Computed values

formula & case & method & remark & result \\
\hline
clean Cu(111) & reaction Ru(tmm)(CO)3 → Ru(CO)3* + tmm* (Ru(tmm)(CO)3 = tricarbonyl(trimethylenemethane)ruthenium) at a full inhibitor layer of p-toluidine (bound by toluidine → C7H8N* + ½ H2; 4.0 per nm²), less one molecule per cell,, 1.48 nm² periodic slab model & rev-vdW-DF2//r2SCAN+rVV10 & not checked against measurements; the inhibitors move aside, over an unknown barrier & reaction energy from the separated reactants to the adsorbed products 0.19 eV \\
a-HfO2 slab with 6.7 surface OH per nm² & reaction O-H* + HfCpCl3 → O-HfCl3* + CpH (HfCpCl3 = trichloro(cyclopentadienyl)hafnium) at a full inhibitor layer of aniline (bound by aniline + OH* → C6H6N* + H2O; 4.2 per nm²), cell footprint 1.19 nm², gas pressure set to 10 Pa & transition-state theory on rev-vdW-DF2//r2SCAN+rVV10 & not checked against measurements; a surface atom is drawn up, over an unknown barrier; from a constrained structure, not a true saddle; one patch of a glass that a learned potential made; the inhibitors move aside, over an unknown barrier; with estimated vibrations & log10 of the rate constant from the adsorbed state in s⁻¹ at 250 °C -22.0 \\
a-SiO2 slab with 4.1 surface OH per nm² & bis(ethylcyclopentadienyl)ruthenium adsorbed on a full inhibitor layer of phenol (bound by phenol + OH* → C6H5O* + H2O; 4.1 per nm²), less one molecule per cell,, 1.45 nm² periodic slab model & transition-state theory on rev-vdW-DF2//r2SCAN+rVV10 & not checked against measurements; one patch of a glass that a learned potential made; the slab has a lower form; with estimated vibrations & molecular desorption activation energy from the local Arrhenius slope at 250 °C 0.66 eV; log10 k_des (k_des in s⁻¹) for desorption of the intact molecule at 150 °C 10.4; log10 k_des (k_des in s⁻¹) for desorption of the intact molecule at 250 °C 11.9; log10 k_des (k_des in s⁻¹) for desorption of the intact molecule at 350 °C 12.9 \\
clean (100) surface of TiN & reaction CCTBA → Co2(CO)6* + C6H10* (CCTBA = dicobalt hexacarbonyl tert-butylacetylene) at a full inhibitor layer of aniline (bound by aniline → C6H6N* + ½ H2; 4.5 per nm²), cell footprint 1.78 nm², gas pressure set to 10 Pa & transition-state theory on rev-vdW-DF2//r2SCAN+rVV10 & not checked against measurements; a surface atom is drawn up, over an unknown barrier; from a constrained structure, not a true saddle; its electronic state is in doubt; the final products' energy is unknown; the inhibitors move aside, over an unknown barrier; with estimated vibrations & log10 of the net turnover frequency in s⁻¹ at 150 °C, neglecting competing reactions -63.9; log10 of the net turnover frequency in s⁻¹ at 250 °C, neglecting competing reactions -52.1; log10 of the net turnover frequency in s⁻¹ at 350 °C, neglecting competing reactions -44.1 \\